{"compound": "WVS2Se2", "space_group": "P-6m2", "system": "As substituting for S, 1 in 8", "method": "PBE+D3(BJ)", "density of states within about 0.4 eV of the Fermi energy [states/eV per atom]": 0.383, "DOS spin polarization near E_F [%]": -8.95, "total spin magnetic moment of the cell [μ_B]": 3.205, "max. atomic spin moment m_s [μ_B]": 0.771}